First-principles data

| Crystal | Space group | Case | Theory | Volume [Å³/atom] |
|---|---|---|---|---|
| PbZnGeSe4 | I-4 | - | DFT (PBEsol) | 28.8 |
| L12 NiFe3 | - | uniaxial strain ∥ [001]: +0.5% | DFT (PBEsol) | 10.5 |
| CrMoN2 | P63/mmc | +3.6% biaxial strain in the (0001) plane | CHGNet 0.3.0 (machine-learned potential) | 9.5 |
| ZnPbTe2 | I4/mcm | pressure: 4 GPa | DFT (PBEsol) | 25.2 |